DFT results

According to HSE06, Sn at the Ca position in orthorhombic CaGe$_2$O$_5$ (1/4 substitution) has a substitutional energy of 5.89 eV.
According to r2SCAN, Cd at the Ga position in TlSe-type In$_{0.5}$Ga$_{0.5}$Te (1/8 substitution) has a substitutional energy of 0.19 eV.
At the TM level, Na at the Cu position in stannite ZnCu$_2$SiTe$_4$ (1/10 substitution) (remark: doubtful: it includes the strain energy of another functional's geometry) shows a substitutional energy of -0.80 eV.
According to r2SCAN, Al at the Zn position in Sc-Co-Zn compound Sc$_4$Co$_3$Zn (No. 123) (1/4 substitution) (remark: doubtful) has a substitutional energy of -0.27 eV.
At the SevenNet-l3i5 (machine-learned potential) level, Nb at the Sc position in Sc-Cu-Sn compound ScCu$_5$Sn$_2$ (No. 123) (1/4 substitution) shows a substitutional energy of 1.62 eV.
At the r2SCAN level, Sn at the Te position in ZnCu$_2$GeTe$_4$ (No. 121) (1/16 substitution) shows a substitutional energy of 1.49 eV.
At the HSE06 level, Li at the Zn position (site 4 of 5) in ordered Mg$_{0.375}$Zn$_{0.625}$S$_{0.625}$Se$_{0.375}$ (No. 6) (1/10 substitution) (remark: doubtful: it includes the strain energy of another functional's geometry) shows a substitutional energy of 0.97 eV.
According to r2SCAN, Zn at the Cu position in Ca-Cu-Ga compound Ca$_3$Cu$_4$Ga$_4$ (No. 217) (1/16 substitution) has a substitutional energy of 0.01 eV.
According to r2SCAN, Cu at the Au position (site 1 of 2) in Y-Au compound YAu$_3$ (No. 59) (1/24 substitution) has a substitutional energy of 0.78 eV.
At the r2SCAN+D3(BJ) level, Si at the As position in Li$_4$BaAs$_2$ (lithium barium arsenide) (No. 166) (1/14 substitution) shows a substitutional energy of 3.16 eV.
At the HSE06 level, Cd at the In position in Ni-Au-In-Bi compound Ni$_3$AuInBi (No. 156) (1/6 substitution) (remark: doubtful: it includes the strain energy of another functional's geometry) shows a substitutional energy of 0.40 eV.
At the r2SCAN+D4 level, N at the O position in Li$_2$CuO$_2$ (lithium copper oxide) (No. 12) (1/12 substitution) (remark: doubtful: it includes the strain energy of another functional's geometry) shows a substitutional energy of 4.28 eV.